Simulation summary

DFT-HSE06 run on D019 WIr3 [P63/mmc], Fe substituting for W, 1 in 6 finished: density of states N(E) averaged over approximately E_F ± 0.4 eV = 0.350 states/eV per atom, electron spin polarization in an energy window around E_F = -2.81 %, total spin magnetic moment of the cell = 4.901 μB, largest local magnetic moment (spin contribution) = 3.780 μB
DFT-HSE06 run on 211 MAX phase vanadium aluminium carbide, Ta dopant on a vanadium site (Ta(V)), substituted fraction x = 1/16 finished: density of states N(E) averaged over approximately E_F ± 0.4 eV = 0.387 states/eV per atom
DFT-PBEsol run on L12 VPt3, Ag dopant on a Pt site (Ag(Pt)), substituted fraction x = 1/24 finished: density of states N(E) averaged over approximately E_F ± 0.4 eV = 0.988 states/eV per atom, electron spin polarization in an energy window around E_F = 70.36 %, total spin magnetic moment of the cell = 10.71 μB, largest local magnetic moment (spin contribution) = 1.513 μB
DFT-PBEsol run on Mg3Sc9O2 [P-3m1] finished: density of states N(E) averaged over approximately E_F ± 0.4 eV = 1.003 states/eV per atom
DFT-HSE06 run on Ca3Ru4Ge4 [I-43m] finished: density of states N(E) averaged over approximately E_F ± 0.4 eV = 0.363 states/eV per atom
DFT-r2SCAN run on Au3In3S3Te2Se [Cm] (remark: doubtful: this method may have relaxed the cell to another structure than the given one) finished: density of states N(E) averaged over approximately E_F ± 0.4 eV = 0.232 states/eV per atom, polycrystalline shear modulus in the Voigt-Reuss-Hill approximation = 8.75 GPa, aggregate Young's modulus Y (VRH) = 24.22 GPa, enthalpy of mixing ΔH_mix from the R3m end members AuInSTe and AuInSSe = -0.434 meV atom⁻¹
r2SCAN+rVV10 run on Hf3VCN3 [Amm2], neutral vanadium on the Hf site (next to 1 C and 5 N), supercell of 32 atoms finished: density of states N(E) averaged over approximately E_F ± 0.4 eV = 0.276 states/eV per atom, electron spin polarization in an energy window around E_F = 21.74 %, total spin magnetic moment of the cell = 9.403 μB, largest local magnetic moment (spin contribution) = 1.958 μB
DFT-HSE06 run on gamma-titanium monoaluminide, Mg dopant on an Al site (MgAl), x_Mg = 25% finished: density of states N(E) averaged over approximately E_F ± 0.4 eV = 0.650 states/eV per atom
DFT-HSE06 run on Nb8SnAu3C4 [Imm2] finished: density of states N(E) averaged over approximately E_F ± 0.4 eV = 0.356 states/eV per atom, enthalpy of mixing ΔH_mix from the P63/mmc end members Nb2AuC and Nb2SnC = -34.26 meV atom⁻¹
BEEF-vdW run on BaSr4Zn [P4/mmm], Ga dopant on a Zn site (GaZn), substituted fraction x = 1/4 finished: density of states N(E) averaged over approximately E_F ± 0.4 eV = 1.222 states/eV per atom
rev-vdW-DF2 run on Cr [Pm-3n], V substituting for Cr (14-fold site), 1 in 32 finished: density of states N(E) averaged over approximately E_F ± 0.4 eV = 0.837 states/eV per atom
GAM run on GdAl3C3 [P63/mmc] finished: density of states N(E) averaged over approximately E_F ± 0.4 eV = 0.073 states/eV per atom, electron spin polarization in an energy window around E_F = 50.29 %, largest local magnetic moment (spin contribution) = 6.770 μB
DFT-r2SCAN run on LaYAgAl [P4mm] finished: density of states N(E) averaged over approximately E_F ± 0.4 eV = 0.660 states/eV per atom
mBEEF run on Hf3ZrC4 [Pm-3m], neutral Zr vacancy (VZr), supercell of 32 atoms (remark: doubtful: the cell's symmetry or starting geometry may have kept it from a lower structure) finished: density of states N(E) averaged over approximately E_F ± 0.4 eV = 0.225 states/eV per atom
optB88-vdW run on YPt5Pd2 [Pbam], Au dopant on a Pd site (AuPd), substituted fraction x = 1/8 finished: density of states N(E) averaged over approximately E_F ± 0.4 eV = 1.016 states/eV per atom
DFT-PBEsol run on Ti6CuZn [P4/mmm], neutral Cu on the Zn site (CuZn), supercell of 32 atoms finished: density of states N(E) averaged over approximately E_F ± 0.4 eV = 1.381 states/eV per atom